[DFT (PBEsol)] MgLa2 [Cmcm], -1% biaxial strain in the (001) plane: lowest optical phonon frequency at Γ (imaginary shown as negative) = 14.85 1/cm
[rVV10] HfSnSe2Te2 [P-3m1]: lowest optical phonon frequency at Γ (imaginary shown as negative) = 14.34 1/cm